DFT results

| compound | space group | system | functional | remark | result |
|---|---|---|---|---|---|
| tetragonal lanthanum oxide fluoride | - | oxygen vacancy | hybrid DFT (HSE06) | - | transition level above valence band (+2/+1) 3.69 eV; transition level below conduction band (+2/+1) 2.68 eV; transition level above valence band (+1/0) 4.71 eV; transition level below conduction band (+1/0) 1.65 eV; transition level above valence band (0/-1) 5.65 eV; transition level below conduction band (0/-1) 0.72 eV |
| YAG (yttrium aluminium garnet) | - | zirconium substituting for yttrium | hybrid DFT (HSE06) | - | transition level above valence band (+1/0) 4.95 eV; transition level below conduction band (+1/0) 1.35 eV; transition level above valence band (0/-1) 6.25 eV; transition level below conduction band (0/-1) 0.05 eV |
| PdZnSr2O5 | Cmc21 | zinc vacancy | hybrid DFT (HSE06) | - | transition level above valence band (+2/+1) 0.26 eV; transition level below conduction band (+2/+1) 1.65 eV; transition level above valence band (+1/0) 0.46 eV; transition level below conduction band (+1/0) 1.46 eV; transition level above valence band (0/-1) 1.08 eV; transition level below conduction band (0/-1) 0.84 eV |
| GaAg2YS4 | P1 | fluorine substituting for sulfur, 1a site at (0.88, 0.36, 0.27) | hybrid DFT (HSE06) | - | transition level above valence band (+1/-1) 1.39 eV; transition level below conduction band (+1/-1) 0.37 eV |
| zinc gallium oxide spinel | - | silicon substituting for gallium | DD-RSH-CAM | - | transition level above valence band (+1/0) 5.81 eV; transition level below conduction band (+1/0) 0.03 eV |
| delafossite AgInO2 | R-3m | Ag vacancy | r2SCAN with HSE06 band edges | - | transition level above valence band (0/-1) 0.10 eV; transition level below conduction band (0/-1) 1.52 eV |
| CdMgTe2 | I-42d | cadmium interstitial | r2SCAN+rVV10 with HSE06 band edges | further charges may be stable | transition level above valence band (+2/+1) 1.41 eV; transition level below conduction band (+2/+1) 1.04 eV; transition level above valence band (+1/0) 1.59 eV; transition level below conduction band (+1/0) 0.86 eV |
| hafnon (hafnium(IV) silicate) | - | phosphorus–boron defect pair (P_Si–B_Si) | DFT (r2SCAN) | some electrons of B_Si–P_Si(-4) may be the host's own; B_Si–P_Si(-4) may not be converged | transition level above valence band (-2/-4) 5.77 eV |